Simulation summary

r2SCAN+U gives CaFeLaNiO6 in No. 7 a stiffness matrix element C44 of 83.4 GPa, a stiffness matrix element C55 of 86.6 GPa, a stiffness matrix element C66 of 74.5 GPa, a stiffness matrix element C15 of -1.1 GPa, a stiffness matrix element C25 of 2.3 GPa and a stiffness matrix element C35 of -4.2 GPa.
r²SCAN predicts that K2BaCu(NO2)6 (potassium barium hexanitrocuprate(II)) in No. 69 has a stiffness matrix element C44 of 2.5 GPa, a stiffness matrix element C55 of 0.2 GPa and a stiffness matrix element C66 of 2.8 GPa.
r²SCAN predicts that ordered LaGe0.25Si0.75 in No. 8 has a stiffness matrix element C11 of 85.8 GPa, a stiffness matrix element C12 of 40.8 GPa, a stiffness matrix element C13 of 40.8 GPa, a stiffness matrix element C22 of 116 GPa, a stiffness matrix element C23 of 52.2 GPa and a stiffness matrix element C33 of 134 GPa.
r2SCAN+rVV10 predicts that SnBiP in C2/m has a stiffness matrix element C44 of 10.0 GPa, a stiffness matrix element C55 of 25.1 GPa, a stiffness matrix element C66 of 22.6 GPa, a stiffness matrix element C15 of 14.1 GPa, a stiffness matrix element C25 of 7.2 GPa and a stiffness matrix element C35 of -22.7 GPa.
r2SCAN+U gives BNi3O5 in No. 10 a stiffness matrix element C44 of 42.7 GPa, a stiffness matrix element C55 of 91.5 GPa, a stiffness matrix element C66 of 60.2 GPa, a stiffness matrix element C15 of -0.4 GPa, a stiffness matrix element C25 of 4.2 GPa and a stiffness matrix element C35 of 0.9 GPa.
r2SCAN+rVV10 predicts that C24H24MnN6O8S2 in P-1 has a stiffness matrix element C44 of 10.3 GPa, a stiffness matrix element C55 of 20.4 GPa, a stiffness matrix element C66 of 9.6 GPa, a stiffness matrix element C14 of -2.5 GPa, a stiffness matrix element C15 of 6.6 GPa and a stiffness matrix element C16 of -2.6 GPa.
r²SCAN gives AlCu2Y3 in No. 123 a stiffness matrix element C11 of 113 GPa, a stiffness matrix element C12 of 45.6 GPa, a stiffness matrix element C13 of 54.3 GPa, a stiffness matrix element C33 of 108 GPa, a stiffness matrix element C44 of 42.2 GPa and a stiffness matrix element C66 of 47.2 GPa.
r²SCAN gives Al3NiSc in No. 62 a stiffness matrix element C44 of 87.5 GPa, a stiffness matrix element C55 of 41.1 GPa and a stiffness matrix element C66 of 74.5 GPa.
r²SCAN predicts that C2La5Sn2 in No. 55 has a stiffness matrix element C44 of 39.1 GPa, a stiffness matrix element C55 of 36.8 GPa and a stiffness matrix element C66 of 18.1 GPa.
r2SCAN+rVV10 predicts that F4H7N in No. 161 has a stiffness matrix element C11 of 45.9 GPa, a stiffness matrix element C12 of 24.2 GPa, a stiffness matrix element C13 of 10.5 GPa, a stiffness matrix element C33 of 25.8 GPa, a stiffness matrix element C44 of 4.3 GPa and a stiffness matrix element C14 of 1.2 GPa.
r²SCAN gives CoLaRhSi2 in No. 119 a stiffness matrix element C11 of 217 GPa, a stiffness matrix element C12 of 63.9 GPa, a stiffness matrix element C13 of 86.6 GPa, a stiffness matrix element C33 of 152 GPa, a stiffness matrix element C44 of 92.4 GPa and a stiffness matrix element C66 of 59.2 GPa.
r²SCAN predicts that Mn3Rh13 in No. 38 has a stiffness matrix element C44 of 159 GPa, a stiffness matrix element C55 of 164 GPa and a stiffness matrix element C66 of 161 GPa.